Sc3PbB (space group Pm-3m), r2SCAN structure by PBEsol → G/A (ballistic) across (001) 0.128 ×10¹⁵ S/m², G/A (ballistic) across (110) 0.127 ×10¹⁵ S/m², G/A (ballistic) across (111) 0.130 ×10¹⁵ S/m²
zinc-blende boron monophosphide, Cu on the B site, optimal growth conditions for doping, Cu at -0.08 eV and B at -0.75 eV on a chemical-potential scale where the pure elements are 0 by r²SCAN with HSE06 band edges + a polaron self-interaction correction (remark: not checked against measurements) → formation energy at the VBM for charge state -1 3.73 eV, defect formation energy at mid-gap 2.74 eV
single Re atom on freestanding monolayer h-BN with a divacancy by rev-vdW-DF2 on r²SCAN+rVV10 geometries (remark: the same calculation in r2SCAN+rVV10 missed its lab check) → energy at the most stable site relative to an adatom on the pristine sheet -8.52 eV, energy relative to an adatom on the pristine sheet at the transition state for passing through -7.38 eV
amorphous MoO$_3$ with 4.1 OH/nm² (model of the native oxide on Mo), HfCl4 adsorbed on a full inhibitor layer of butylphosphonic acid (bound by BuPO3H2 + OH* → PC4H10O3* + H2O; 3.4 per nm²), 1.46 nm² periodic slab model by HSE06-D3(BJ)//r²SCAN+rVV10 (remark: not checked against measurements; a structure isn't fully relaxed; includes a rearrangement of the surface; one patch of a glass that a learned potential made) → E$_{ads}$ of the molecule (negative = bound) -1.34 eV
amorphous In-Ga-Zn-O (In:Ga:Zn = 3:1:1), In atom (bonded to 5 O; to 6 O without the defect; 3.54 Å from the defect) at an O vacancy (charge +2; the missing O was bonded to 2 In, 1 Ga and 1 Zn; nearest metals Zn at 2.1 Å, In at 2.5 Å, In at 2.5 Å, Ga at 2.7 Å and In at 3.5 Å) by LAK on r²SCAN geometries (remark: such values missed their lab check, which had only other elements; a learned potential made the glass; includes a lasting rearrangement of the glass) → ¹¹⁵In quadrupolar coupling constant C_Q -169 MHz
corundum-type gallium sesquioxide, V_O, q = +2 by r2SCAN (remark: a lower structure may have been missed; this charge state may not be the stable one) → radial distance r from the vacancy site to each of the 2 nearest Ga atoms 2.21 Å, Ga–vacancy separation for the 3rd to 4th closest Ga atoms 2.24 Å
pair of neutral Ba and Os atoms in vacuum, lowest electronic state identified by scalar-relativistic r²SCAN → E$_{HOMO}$ at R = 1.5 Å -4.57 eV, E$_{HOMO}$ at R = 1.6 Å -3.95 eV, E$_{HOMO}$ at R = 1.8 Å -3.10 eV, E$_{HOMO}$ at R = 2 Å -3.55 eV, E$_{HOMO}$ at R = 2.2 Å -3.37 eV
Ti-doped tetragonal Hf$_{0.5}$Zr$_{0.5}$O$_2$ (P42/nmc) with 6.25% of the cation sites substituted, Hf$_{15}$Zr$_{15}$Ti$_2$O$_{64}$ SQS supercell, one configuration, matched to the polar phase's (001) plane at +1% biaxial strain, own lowest-energy orientation by r²SCAN+rVV10 (remark: the tetragonal cell is distorted, and is tetragonal only on average) → mean q$_B$(Ti) 2.34 e, mean q$_B$(Hf) 2.73 e, mean q$_B$(Zr) 2.69 e, mean q$_B$(O) -1.34 e
water-solvated GaCl$_2$(H$_2$O)-NH$_2$, before any attack on the bond shown by the dash, its lowest tautomer has a proton moved by ωB97M-V/SMD//B3LYP-D4 → Ga(central)–N(leaving) Wiberg index 0.48, IAO atomic charge at the Ga centre 1.08 e, intrinsic atomic orbital (IAO) charge of the departing nitrogen -0.78 e, highest occupied orbital eigenvalue ε$_H$ -10.737 eV, LUMO level (possibly a diffuse orbital) 0.388 eV
amorphous In-Ga-Zn oxide (In:Ga:Zn = 2:2:1), In atom (bonded to 6 O; to 5 O without the defect; 2.60 Å from the defect) at interstitial H (charge -1; as a hydroxyl; nearest metals Zn at 2.2 Å, In at 2.5 Å, In at 2.6 Å, Ga at 2.7 Å and Zn at 2.7 Å) by r2SCAN (remark: such values missed their lab check, which had only other elements; a learned potential made the glass; metals trap two of the electrons, and in HSE06 such forms are almost never as stable as charge +1; includes a lasting rearrangement of the glass) → ¹¹⁵In quadrupolar coupling constant C_Q -183 MHz, EFG tensor asymmetry 0.31
P21/c Hf$_{0.5}$Zr$_{0.5}$O$_2$ with 6.25% of the cations replaced by Yb, charge-balanced by O vacancies at 1.56% site concentration, fully relaxed Hf$_{15}$Zr$_{15}$Yb$_2$O$_{63}$ supercell, one special quasi-random structure by HSE06 on r²SCAN+rVV10 geometries (remark: not checked against measurements; 4f levels left out) → shift of the highest occupied level from its position in the polar Pca2_1 phase, using anion alignment 0.03 eV, conduction band edge relative to that of the polar Pca21 phase, with levels aligned at the anions 0.06 eV
Zr$_3$AlN (space group Cmcm), crystal structure from r2SCAN, cell edges a, c, b in order of increasing length by HSE06 + Boltzmann transport with a constant mean free path (remark: the same calculation in r2SCAN missed its lab check; so anisotropic that a polycrystal's value can lie far from the mean) → low-field ordinary Hall constant at 295 K for a field applied along the a direction (positive if hole-like) 16.8 ×10⁻¹⁰ m³/C, low-field Hall coefficient R$_0$ for H ∥ b at T = 295 K 1.24 ×10⁻¹⁰ m³/C, ordinary Hall resistivity per unit field ρ$_H$/B at 295 K for weak B along c (negative for electron-like conduction) -2.41 ×10⁻¹⁰ m³/C, ordinary ⟨R$_H$⟩ (295 K, B → 0, orientation average) 5.20 ×10⁻¹⁰ m³/C
clean Ru(0001), reaction Ru(EtCp)2 → C14H17Ru* + H* (by C-H scission; Ru(EtCp)2 = bis(ethylcyclopentadienyl)ruthenium) at a full inhibitor layer of 1,2-ethanedithiol (bound by ethanedithiol → C2H5S2* + ½ H2; 3.2 per nm²), surface cell area 1.57 nm², p = 10 Pa by transition-state theory on rev-vdW-DF2//r²SCAN+rVV10 (remark: not checked against measurements; assumes that the H is carried off; other bonds change too; the inhibitors move aside, over an unknown barrier; with estimated vibrations) → log10 of the net rate per site in s⁻¹ at 150 °C, for this reaction in the absence of competing ones -5.2, log10 of the net rate per site in s⁻¹ at 250 °C, for this reaction in the absence of competing ones -4.6, log10 of the net rate per site in s⁻¹ at 350 °C, for this reaction in the absence of competing ones -4.0
gas-phase reaction B(OiPr)3 + H2O → B(OH)(OiPr)2 + iPrOH by CCSD(T)//PBE0-D3(BJ) (remark: not checked against measurements) → reaction enthalpy ΔH$_r$ at T = 298 K 10.0 kJ/mol
Σ3 (110) twist grain boundary in rock-salt TiC by PBEsol + Landauer transport (remark: the same calculation in r2SCAN missed its lab check on pure metals' clean boundaries) → resistance–area product (RA) 25.3 fΩ m², 1 − T̄ (T̄ = mean electron transmission probability) 89.0 %, ballistic Landauer conductance per unit area 0.03516 ×10¹⁵ S/m²
dried amorphous SiO2, with strained, exposed Si and 1.4 free OH per nm², surface O atom (bonded to Si, and to Si of the adsorbate; 0.9 Å below the adsorbate-free surface's top heavy atom) beside reacted SiH3(NiPr2) (split into C6H16NSi (on O) and H (on Si)), coverage 0.69 per nm² by HSE06 ΔSCF on r²SCAN+rVV10 geometries (remark: its lab check passed, but had no case like this; one small patch, and a learned potential made the glass; the surface is metastable, as it has a lower form; other products may be lower) → E$_B$(O 1s) (adsorbate-free surface E$_{vac}$ = 0, calibrated to one experimental line) 537.46 eV, O 1s binding energy shift relative to the substrate peak -0.70 eV